Within DFT (r2SCAN), Br4GeLi2 (space group No. 42) is found to have a calculated electronic band gap of 1.9 eV.
Ge2TeSe (space group R3m) was studied in hybrid DFT (HSE06), where its calculated electronic band gap equals 0.8 eV.
Within r2SCANh, AsBaCu (space group No. 194) is found to have a calculated electronic band gap of 0.3 eV.
Within hybrid DFT (HSE06), BiCsOSe (space group No. 36) is found to have a calculated electronic band gap of 1.6 eV.